Computed values

According to MACE-MPA-0 (machine-learned potential), Sc4Ir2Pt (R-3m) has a C44 of 58.05 GPa, a VRH Poisson's ratio of 0.335, a polycrystalline longitudinal elastic wave velocity vl of 4.441 km/s, a transverse elastic wave velocity in the polycrystal of 2.213 km/s and a θD^el of 276.5 K.